Calculated properties

amorphous-phase GeSe, reaction Ge-Se + HCl → Ge-Cl + H-Se of one molecule with one Ge-Se bond, averaged over 3 representative bonds by PBE0-D3(BJ) on r²SCAN+rVV10 geometries (remark: barely checked against measurements; a learned potential made the glass; probably about 0.2 eV too low, to judge by coupled cluster on molecules; many such bonds gave no path; at some sites the attacked bond doesn't fully break; at some sites a higher saddle may lie on the way) -> relative TS energy ΔETS (w.r.t. the gas-phase reactant and guest-free glass) 1.06 eV, ΔE‡ relative to the molecule's lowest minimum beside the bond 1.00 eV
a-InZnO (In:Zn = 1:5), O atom (bonded to 2 In and 2 Zn; 3.80 Å from the defect) at an O vacancy holding one H (charge +1; as H on metal; the missing O was bonded to 4 Zn; nearest metals Zn at 1.9 Å, Zn at 2.0 Å, Zn at 2.1 Å, Zn at 3.1 Å and Zn at 3.1 Å) by DFT-r2SCAN (remark: not checked against measurements; a learned potential made the glass; without the cell's charged background, about 0.2 eV higher per unit of positive charge; with the core hole its sign may differ) -> initial-state O 1s binding energy relative to the average for oxygen in the defect-free film -0.15 eV, change in the atom's initial-state O 1s binding energy on introducing the defect -0.47 eV